Calculated properties

| Formula | Symmetry | Case | Functional | Remark | Result |
|---|---|---|---|---|---|
| wurtzite GaN | - | (Ge_Ga–Cd_Ga) defect complex, charge +1, spin 1/2, about C1 symmetry, nucleus: N with 3 Ga at 1.94 to 1.95 Å and 1 Cd at 2.27 Å, with the most spin | r2SCAN on HSE06 geometries | - | CQ(¹⁴N) 2.02 MHz; spin density integrated over the atom's Voronoi cell 0.376 electrons |
| additional Br atom in a-Ta2N | - | in one cell, at the highest saddle of the easiest endless path, with nearby atoms Ta 2.53, Ta 2.59, Ta 2.61, Ta 2.64, Ta 2.72, Ta 2.78, Ta 2.84 Å away | DFT-r2SCAN | a learned potential made the glass | Bader charge on Br -1.05 e; estimated partial volume per Br atom 15.4 Å^3; maximum atomic displacement in the host (occurring for Ta) 1.28 Å |
| bare Ir(111) | - | ordered monolayer of the amine C10H6F17N (R-NH2 → RNH2*, R = 1H,1H,2H,2H-perfluorodecyl), 2.24 molecules per nm², 1 per cell | rev-vdW-DF2 | this kind of calculation missed its lab check; such changes were mostly too negative | change in work function after coating (Δφ) -1.37 eV |
| CoCp(CO)2 adsorbed on bare monoclinic HfO2(001) | - | molecularly adsorbed at 0.95 per nm² | RPBE-D3//r2SCAN+rVV10 | not checked against measurements; the surface is metastable, as it has a lower form; a bond of the surface opens | adsorption energy, defined as E(adsorbate/surface) − E(surface) − E(free adsorbate) -0.93 eV |
| amorphous multicomponent oxide with In, Ga and Zn cations in a mole ratio of 1:1:2 | - | O atom (bonded to 2 Ga and 1 Zn; 2.95 Å from the defect) at an O vacancy holding one H (charge -1; as H on metal; the missing O was bonded to 1 In, 1 Ga and 1 Zn; nearest metals Ga at 1.7 Å, In at 2.2 Å, Zn at 2.4 Å, Zn at 3.1 Å and Zn at 3.2 Å) | LAK on r2SCAN geometries | such values missed their lab check; a learned potential made the glass; it may ionize in a larger cell; metals trap two of the electrons, and in HSE06 such forms are almost never as stable as charge +1 | ¹⁷O quadrupole coupling C_Q (eQV_zz/h) 4.15 MHz |
| the reaction Ni(dmap)2* → Ni(CH3N(CH3)CHCH(CH3)O)(dmap)* + H* on Ni/Si-terminated NiSi(111) precovered with 5.2 Cl per nm² | - | 1.54 nm² cell, dmap: 1-dimethylamino-2-propoxide | optB88-vdW//rev-vdW-DF2 | the same calculation in rev-vdW-DF2 missed its lab check on clean surfaces' barriers; the layer rearranges into a higher form than its reference, and a lower one may exist; the search may have missed a lower arrangement of the layer; the clean surface was searched harder than the layer | difference in gas-referenced transition-state energy between the covered and clean surfaces (covered − clean) 0.87 eV |
| S segregant at the Ta-terminated Mo(110)/WC-type TaN(0001) coincidence interface | - | most favourable interstitial site, a single solute atom per 1.05 nm², 15:14 in-plane cell ratio, misoriented by 0.4°, TaN strained 1.4%/-0.7% | DFT-r2SCAN | not checked against measurements; an idealized interface, with no sites tried inside the TaN | ΔE_seg (bulk Mo substitutional reference, negative = exothermic segregation) -0.52 eV |
| wurtzite AlN | P63mc | Mg on Al's site, net spin 1 μB at charge 0 and 0 μB at charge -1 | DFT-r2SCAN | from an extrapolated curve; such barriers missed their lab check, and real ones can be far lower | classical barrier for hole capture at charge state -1 (configuration-coordinate diagram) 0.01 eV; Marcus-theory energy barrier to hole capture, initial charge -1 0.01 eV |
| (0001) surface of β-Si3N4 bearing 6.0 NH2 and 6.0 NH per square nanometer | - | band of the rock of CH3 bonded to Si (the highest in wavenumber of 3 such; 2 modes per cell) at the reacting site after the step N-H* + SiMe3Cl → N-SiMe2Cl* + CH4, in-plane cell area of 1.5 nm² | HSE06-D3(BJ) | not checked against measurements; the product may have lower forms | out-of-plane IR intensity per cell 1.9 km/mol |
| Zn4SeS3 | P-43m | interstitial F, an ordered alloy | DD-RSH-CAM | a lower state may be missing; this method missed its lab check | (+/−) transition level above the valence band 0.76 eV; (+/−) transition level below the conduction band 2.95 eV |
| α-cristobalite SiO2(101) surface with 4.9 single silanol groups per nm² | - | band of the C-C stretch of CH3 bonded to C (mixed with the C-C stretch of CH2 bonded to C and Si; one mode per cell) at the reacting site after the step O-H* + Si(nPr)Cl3 → O-Si(nPr)Cl2* + HCl, in-plane cell area of 1.6 nm² | DFT-PBEsol | not checked against measurements; the product may have lower forms | out-of-plane IR intensity per cell 0.7 km/mol |
| gas-phase dissociation CoH(cod) → CoH + cod | - | cod: 1,5-cyclooctadiene | B2GP-PLYP-D3(BJ)//ωB97X-D3(BJ) | not checked against measurements; a ground state's spin is unsure; spin-contaminated; an electronic state is unsure | BDE(0 K) 1.68 eV |
| Mo(110) (clean) | - | band of the C-H stretch of CH bonded to two C and O (one mode per cell) at the reacting site after the step AlMe2(OiPr) → AlMe(OiPr)* + Me*, in-plane cell area of 1.1 nm² | rev-vdW-DF2 | not checked against measurements; the product may have lower forms | out-of-plane IR intensity per cell 16 km/mol |
| decomposition of surface-bound Al(CH2CHCH2)(CH3) to surface-bound Al(CH2CHCH2) and CH3 on aluminum-terminated Ni2Al3(10-11) | - | - | RPBE//rev-vdW-DF2 | this method puts whole depositions too far uphill | reaction energy at infinite separation of the adsorbed species -0.26 eV |
| added Sn atom in a-SiBCN (8% H) | - | Fermi level in the centre of the gap | DD-PBE0 on r2SCAN geometries | not checked against measurements; the glass is a bond-switching model; no lower charge was tried; the guest binds to a flaw of the glass in some cells | preferred charge state 0.00 e |
| reaction 1/2 [Al(CH3)2Cl]2(g) + 1/3 [CuCl]3(g) → Cu(s) + Al(CH3)Cl2(g) + CH3(g) | - | - | CCSD(T) with measured sublimation enthalpies | - | reaction enthalpy ΔH at T = 298 K 1.40 eV |
| AlP | F-43m | Si on P's site at the Al core of the 30° Shockley partial, Burgers vector 1/6⟨112⟩, line along ⟨110⟩, glide plane (111), core structure: glide set, with its core atoms paired along the line, one defect per 15.5 Å of line | HSE06 on r2SCAN geometries | the same calculation in r2SCAN missed its lab check in Si; includes the potential of a charged line, which depends on the cell | binding energy to the dislocation (positive = attractive) at a Fermi level 1.21 eV above the VBM 1.05 eV; binding energy to the dislocation (positive = attractive) at a Fermi level 2.28 eV above the VBM 0.18 eV |
| the aqueous cleavage of the Si-C bond of SiF3-CH2F (a cluster model of a low-k film, as made or after a plasma) by water | - | 3 further explicit waters, in pure water, associative path | ωB97M-V/SMD//B3LYP-D4 | this method missed its lab check | Gibbs energy of activation at 25 °C taken as the largest increase from the reactants or any preceding minimum 130.2 kJ mol⁻¹; decadic logarithm of the Eyring–Polanyi rate per bond in s⁻¹ at 25 °C in neat water -10.0 |
| zinc-blende InP | F-43m | Bi on P's site, neutral | r2SCAN + T-matrix | not checked against measurements | minimum resonant phonon-scattering frequency, sharp or broad, from the phase shifts δ(ω) 1.3 THz |
| Ga segregant at the N-terminated Cu(111)/WC-type TaN(0001) coincidence interface | - | lowest-energy site, one solute atom per 0.66 nm², 4:3 surface unit cell match, twist angle 30°, TaN strain -0.6% and -0.6% | DFT-r2SCAN | an idealized interface, with no sites tried inside the TaN | nearest N neighbor distance of the Ga solute 1.88 Å; nearest Cu neighbor distance of the Ga solute 2.43 Å; Q_Bader(Ga solute) 0.61 e; Hirshfeld magnetic moment on the Ga solute atom 0.00 Bohr magnetons; V_Voronoi of the Ga solute 10.7 Å^3 |
| reaction Cu(dmap)2* → Cu(CH3N(CH3)CH2CH(CH2)O)(dmap)* + H* on Al-terminated θ-CuAl2(001) precovered with 5.5 C2H5 per nm², dmap being 1-dimethylamino-2-propoxide | - | 1.83 nm² cell, dmap: 1-dimethylamino-2-propoxide | harmonic transition-state theory on r2SCAN+rVV10//rev-vdW-DF2 | the same calculation in rev-vdW-DF2 missed its lab check on clean surfaces' barriers; the surface itself rearranges; the layer rearranges into a higher form than its reference, and a lower one may exist; may be too fast, as any rise to the separated fragments isn't counted | log10 of the reactive sticking coefficient at 300 °C, neglecting site blocking by the layer -10.8 |
| a single Cl adatom on Os(0001) | - | - | r2SCAN+rVV10 | - | distance to the closest Os atom at the energetically most favorable site 2.50 Å; height h at the preferred adsorption site, above the top atom of the clean surface 1.95 Å; Bader charge at the most stable site -0.44 e; magnitude of the adatom's Hirshfeld magnetic moment (spin only) at the lowest-energy site 0.00 Bohr magnetons; E_hcp − E_fcc 0.082 eV |
| amorphous In-Ga oxide (In:Ga = 1:5) | - | In atom (bonded to 6 O; 2.88 Å from the defect) at an O vacancy (charge +2; the missing O was bonded to 2 In and 2 Ga; nearest metals Ga at 1.7 Å, Ga at 2.2 Å, In at 2.5 Å, In at 2.9 Å and Ga at 3.1 Å) | DFT-r2SCAN | such values missed their lab check, which had only other elements; a learned potential made the glass; includes a lasting rearrangement of the glass | ¹¹⁵In quadrupole coupling C_Q (eQV_zz/h) -132 MHz; η (EFG) 0.49 |
| the reactant complex of the gas-phase protolysis NiClF + HF → NiF2 + HCl | - | triplet | PBE0-D3(BJ)//ωB97X-D3(BJ) | not checked against measurements | ΔH_298 with respect to the isolated reactants -52.4 kJ mol⁻¹ |
| zincblende GaP | F-43m | (O_P–N_P) defect complex, charge +1, Cs symmetry, local vibrational mode: the 2nd highest of 6 | DFT-r2SCAN | - | ω_harm 464 1/cm; harmonic frequency calculated in the 64-atom host supercell with one k-point 468 1/cm; harmonic vibrational frequency with the defect's ¹⁴N replaced by ¹⁵N 451 1/cm |
| CoSi2 | Fm-3m | free-standing 1.13 nm thick (110) film, 6 atomic layers, with 5 N atoms/nm² adsorbed in an ordered layer on the top face | PBEsol on rescaled r2SCAN geometries | not checked against measurements | nitrogen adsorption energy ΔE_ads per adatom (referenced to ½ N2, negative if favorable, without zero-point correction) 0.02 eV |
| HfO2/SiO2/(110) Si heterostructure | - | Hf atom (bonded to 6 O at 1.95 to 2.33 Å; 3.3 Å from the defect's centre; 3.3 Å into the amorphous HfO2 from the SiO2/HfO2 interface nearest the channel's lower face) at an O vacancy (charge 0; 4.8 Å into the amorphous HfO2 from the SiO2/HfO2 interface nearest the channel's upper face) in a stack | r2SCAN ΔSCF on HSE06 geometries | atoms' shifts narrowly missed their lab check; one small model of the interface; without the defect, a final state kept from drawing electrons into an empty level; a final state kept from drawing electrons into an empty level; the frozen core made Hf's shifts 21% too large in test molecules | ΔEB(Hf 4f) relative to the same atom in the defect-free system -0.14 eV |
| amorphous form of InGaZnO4 | - | O atom (bonded to 1 Ga and 2 Zn; 2.97 Å from the defect) at an O vacancy (charge +2; the missing O was bonded to 4 Zn; nearest metals Zn at 2.3 Å, Zn at 2.4 Å, Zn at 2.4 Å, Zn at 3.3 Å and Zn at 3.4 Å) | LAK on r2SCAN geometries | such values missed their lab check; a learned potential made the glass | ¹⁷O quadrupole coupling C_Q (eQV_zz/h) 4.35 MHz |
| transition state 2 of the aqueous H3O⁺ acid hydrolysis cleaving Si-N in Si(OH)3-N(CH3)SiH3, a cluster representing SiCN | - | 3 further explicit waters, etchant at 1 mol/L, associative path; at this point: Si-N breaks and H transfer | ωB97M-V/SMD//B3LYP-D4 | - | Wiberg bond index (WBI) for the Si-N bond to the departing group 0.16; intrinsic atomic orbital partial charge on the central silicon atom 1.92 e; IAO partial charge of the leaving nitrogen atom -0.83 e |
| protonolysis reaction AlH(C2H5)2(g) + H2(g) → AlH2(C2H5)(g) + C2H6(g) | - | - | ωB97M-V//ωB97X-D3(BJ) | - | Eckart-barrier tunneling enhancement factor at the highest saddle point at 100 °C 4.5; Eckart-barrier tunneling enhancement factor at the highest saddle point at 200 °C 2.3; Eckart-barrier tunneling enhancement factor at the highest saddle point at 300 °C 1.7; Eckart-barrier tunneling enhancement factor at the highest saddle point at 400 °C 1.5 |
| product complex for the gas-phase ligand-exchange reaction Ti(CH3)2Cl2 + Al(CH3)3 → Ti(CH3)3Cl + Al(CH3)2Cl | - | S = 0 | ωB97X-D3(BJ) | - | entropy minus the summed entropies of the isolated reactants, all at 1 bar and 298 K -166.9 J/(mol K); bond length d_Cl–Al of the additional bond between the two reacting species 2.29 Å; Cl–Al Mayer BO (additional inter-reactant bond) 0.60; sum of Hirshfeld charges on the atoms of the first reactant 0.04 e |
| unpassivated Al(111) surface | - | reaction OMe* → O* + CH3* (ligand's decomposition on a metal; following MeOH → OMe* + H), A = 1.10 nm² per surface cell | r2SCAN+rVV10 | - | zero-point correction to ΔE_rxn -0.09 eV |